* a free-standing (001) film of 3 cation layers cut from polar orthorhombic (Pca21) HfO2, polar axis c, with 1 × (OH⁻ added on the positive face and H⁺ added on the negative face) per 26 Å² cell: r2SCAN+rVV10 (remark: not checked against measurements) polar displacement at the film center normalized to the bulk value (along the bulk polar direction) 113 %, absolute in-plane polar displacement of the cations with respect to the anions at mid-film 0.025 Å, polar displacement of cations relative to anions at the film center, toward the positive surface 0.326 Å
* free-standing (011) slab of polar orthorhombic (Pca21) ZrO₂ with 8 cation layers, polar axis ∥ c, biaxial strain ε = -1.5%, 1 × (OH⁻ on the +P face, H⁺ on the −P face) added per 37 Å² surface cell: r2SCAN+rVV10 (remark: not checked against measurements) polar displacement at the film center normalized to the bulk value (along the bulk polar direction) 105 %, absolute in-plane polar displacement of the cations with respect to the anions at mid-film 0.219 Å, polar displacement of cations relative to anions at the film center, toward the positive surface 0.228 Å
* free-standing (001) slab of polar orthorhombic (Pca21) Hf₀.₅Zr₀.₅O₂ with 3 cation layers, c-axis polarization, plane-by-plane Hf/Zr alternation, 1 extra F⁻ on the + surface and as many F in place of O on the − surface per 26 Å² cell: r2SCAN+rVV10 (remark: not checked against measurements) polar displacement at the film center normalized to the bulk value (along the bulk polar direction) 114 %, absolute in-plane polar displacement of the cations with respect to the anions at mid-film 0.034 Å, polar displacement of cations relative to anions at the film center, toward the positive surface 0.330 Å